{"formula": "W₄S₅Se₃", "sg": "Cm", "xc": "PBE+D3(BJ)", "volume [Å³/atom]": 18.2}